{"compound": "film of Hf0.5Zr0.5O2 on SiO2-covered Si(001)", "system": "O vacancy (charge 0; 2.2 Å into the amorphous SiO2 from the Si/SiO2 interface at the channel's upper face; nearest its centre are Si at 1.2 Å, Si at 1.4 Å and O at 2.2 Å) in a stack", "method": "PBEsol on HSE06 geometries", "remark": "atoms' shifts narrowly missed their lab check; one small model of the interface", "initial-state contribution to the defect-induced O 1s binding-energy shift of an atom 2.8 Å from the defect's center [eV]": -0.04, "defect-induced initial-state Si 2p binding-energy shift averaged over 2 atoms 3.4 Å from the defect center [eV]": -0.03, "initial-state contribution to the defect-induced Si 2p binding-energy shift of an atom 3.5 Å from the defect's center [eV]": 0.06, "initial-state contribution to the defect-induced O 1s binding-energy shift of an atom 3.7 Å from the defect's center [eV]": 0.00, "defect-induced initial-state O 1s binding-energy shift averaged over 2 atoms 3.8 Å from the defect center [eV]": -0.03, "initial-state contribution to the defect-induced Si 2p binding-energy shift of an atom 3.8 Å from the defect's center [eV]": 0.08}
{"compound": "amorphous HfO2 on amorphous InGa3Zn2O8", "system": "O vacancy with added N (charge -1; 6.2 Å into the amorphous InGa3Zn2O8 from the interface; nearest its centre are N at 0.0 Å, Ga at 1.9 Å and Ga at 1.9 Å) in a stack", "method": "PBEsol on HSE06 geometries", "remark": "atoms' shifts narrowly missed their lab check; one small model of the interface; includes a wider rearrangement of the stack", "initial-state ΔBE(O 1s) due to the defect (single atom, higher ΔBE of 2 site types 3.0 Å from defect center) [eV]": -0.25, "initial-state contribution to the defect-induced O 1s binding-energy shift of an atom 3.1 Å from the defect's center [eV]": -0.11, "initial-state O 1s binding-energy shift caused by the defect (one atom 3.2 Å from the defect's centre, the 5th highest in value of 5 sorts there) [eV]": -0.79, "initial-state O 1s binding-energy shift caused by the defect (one atom 3.2 Å from the defect's centre, the 4th highest in value of 5 sorts there) [eV]": -0.64, "defect-induced O 1s BE shift without final-state effects (one atom 3.2 Å from the defect center, 3rd highest signed value of the 5 site types there) [eV]": -0.33, "defect-induced O 1s core-level binding energy shift (initial-state approximation, single atom at 3.2 Å from the defect centre, 2nd highest in value of 5 groups there) [eV]": 0.00}